PtAlSi in F-43m by DFT-r2SCAN -> electron mean free path λ (300 K) 11.73 nm
CuP (copper phosphide) in #63, using the RuP cell parameters by DFT-PBEsol -> electron mean free path λ (300 K) 3.768 nm
Li$_{3}$Zn intermetallic in #225 by DFT-r2SCAN -> electron mean free path λ (300 K) 4.828 nm
Sc2AgSn in Fm-3m by DFT-r2SCAN -> electron mean free path λ (300 K) 2.288 nm
ZrNi$_{4}$Cu intermetallic in #216 by DFT-r2SCAN -> electron mean free path λ (300 K) 8.837 nm
Zr$_{3}$InB (zirconium indium boride) in #221 by DFT-r2SCAN -> electron mean free path λ (300 K) 3.044 nm
La$_{2}$AgAu intermetallic in #38 by DFT-r2SCAN -> electron mean free path λ (300 K) 5.826 nm
ZrRu$_{2}$In intermetallic in #225 by DFT-r2SCAN -> electron mean free path λ (300 K) 4.271 nm